| formula | space group | functional | result |
|---|---|---|---|
| Cs3SnS3 | C2/c | r²SCAN+rVV10 | electric field gradient Vzz at Sn -4.26 ×10²¹ V/m²; EFG asymmetry parameter η at the Sn site 0.50 |
| ScTiGa2 | P4/mmm | r2SCAN | electric field gradient Vzz at Sc 0.02 ×10²¹ V/m²; electric field gradient Vzz at Ti 2.76 ×10²¹ V/m²; EFG asymmetry parameter η at the Ti site 0.00; Ti quadrupolar coupling magnitude 16.5 MHz; highest-frequency Ti NQR line 3.53 MHz; electric field gradient Vzz at Ga -8.61 ×10²¹ V/m² |
| CsTlNbBr6 | C2/c | r²SCAN+rVV10 | electric field gradient Vzz at Nb 12.8 ×10²¹ V/m²; EFG asymmetry parameter η at the Nb site 0.24; Nb quadrupolar coupling magnitude 99.0 MHz; highest-frequency Nb NQR line 16.4 MHz |
| Sr2GaGeSe5 | Cmc21 | r²SCAN+rVV10 | electric field gradient Vzz at Ga 2.69 ×10²¹ V/m²; EFG asymmetry parameter η at the Ga site 0.98; Ga quadrupolar coupling magnitude 11.1 MHz; highest-frequency Ga NQR line 6.40 MHz; electric field gradient Vzz at Ge -6.12 ×10²¹ V/m²; EFG asymmetry parameter η at the Ge site 0.13 |
| Ni6Al2B | Fm-3m | r2SCAN | electric field gradient Vzz at Ni -0.50 ×10²¹ V/m²; EFG asymmetry parameter η at the Ni site 0.00; Ni quadrupolar coupling magnitude 1.95 MHz; highest-frequency Ni NQR line 0.976 MHz; electric field gradient Vzz at Al 0.00 ×10²¹ V/m²; electric field gradient Vzz at B 0.00 ×10²¹ V/m² |
| Cs3CoO4 | Pnma | r²SCAN+U | electric field gradient Vzz at Co 0.79 ×10²¹ V/m²; EFG asymmetry parameter η at the Co site 0.26; Co quadrupolar coupling magnitude 8.07 MHz; highest-frequency Co NQR line 1.72 MHz |
| YPt4Ga2Al | R-3m | r2SCAN | electric field gradient Vzz at Al -0.21 ×10²¹ V/m²; EFG asymmetry parameter η at the Al site 0.00; Al quadrupolar coupling magnitude 0.730 MHz; highest-frequency Al NQR line 0.219 MHz |
| MoRu4Ga3 | I4/mmm | r2SCAN | electric field gradient Vzz at Mo -0.32 ×10²¹ V/m²; EFG asymmetry parameter η at the Mo site 0.00; Mo quadrupolar coupling magnitude 0.169 MHz; highest-frequency Mo NQR line 0.051 MHz; electric field gradient Vzz at Ru 2.43 ×10²¹ V/m²; EFG asymmetry parameter η at the Ru site 0.73 |
| La2Pd4GaSi3 | P-4m2 | r2SCAN | electric field gradient Vzz at La 4.87 ×10²¹ V/m²; EFG asymmetry parameter η at the La site 0.27; La quadrupolar coupling magnitude 24.3 MHz; highest-frequency La NQR line 5.16 MHz; electric field gradient Vzz at Ga -5.25 ×10²¹ V/m²; EFG asymmetry parameter η at the Ga site 0.00 |
| Ni2RuZnC | P4/mmm | r2SCAN | electric field gradient Vzz at Ni 4.48 ×10²¹ V/m²; EFG asymmetry parameter η at the Ni site 0.80; Ni quadrupolar coupling magnitude 17.5 MHz; highest-frequency Ni NQR line 9.66 MHz; electric field gradient Vzz at Ru -6.40 ×10²¹ V/m²; EFG asymmetry parameter η at the Ru site 0.00 |
| Sc3FeCo2 | P4/mmm | r2SCAN | electric field gradient Vzz at Fe -3.77 ×10²¹ V/m²; EFG asymmetry parameter η at the Fe site 0.00; electric field gradient Vzz at Co 0.84 ×10²¹ V/m²; EFG asymmetry parameter η at the Co site 0.00; Co quadrupolar coupling magnitude 8.50 MHz; highest-frequency Co NQR line 1.82 MHz |
| Ba2Rh2In | C2/c | r2SCAN | electric field gradient Vzz at In -10.3 ×10²¹ V/m²; EFG asymmetry parameter η at the In site 0.68; In quadrupolar coupling magnitude 192 MHz; highest-frequency In NQR line 30.8 MHz |
| Hg2ZrS2 | P-3m1 | r²SCAN+rVV10 | electric field gradient Vzz at Zr -1.40 ×10²¹ V/m²; EFG asymmetry parameter η at the Zr site 0.00; Zr quadrupolar coupling magnitude 5.94 MHz; highest-frequency Zr NQR line 1.78 MHz; electric field gradient Vzz at S 0.99 ×10²¹ V/m²; EFG asymmetry parameter η at the S site 0.00 |
| TaNi2TeSe | Pnma | r²SCAN+rVV10 | electric field gradient Vzz at Ta -8.59 ×10²¹ V/m²; EFG asymmetry parameter η at the Ta site 0.40; Ta quadrupolar coupling magnitude 659 MHz; highest-frequency Ta NQR line 139 MHz; electric field gradient Vzz at Te -9.31 ×10²¹ V/m²; EFG asymmetry parameter η at the Te site 0.24 |
| RbIn2SnBr5 | Cmc21 | r²SCAN+rVV10 | electric field gradient Vzz at Rb 5.84 ×10²¹ V/m²; EFG asymmetry parameter η at the Rb site 0.88; Rb quadrupolar coupling magnitude 18.9 MHz; highest-frequency Rb NQR line 10.6 MHz; electric field gradient Vzz at Sn 1.68 ×10²¹ V/m²; EFG asymmetry parameter η at the Sn site 0.92 |
| HfCuZn11 | C2/m | r2SCAN | electric field gradient Vzz at Hf -2.90 ×10²¹ V/m²; EFG asymmetry parameter η at the Hf site 0.33; Hf quadrupolar coupling magnitude 236 MHz; highest-frequency Hf NQR line 50.0 MHz; electric field gradient Vzz at Cu -1.02 ×10²¹ V/m²; EFG asymmetry parameter η at the Cu site 0.46 |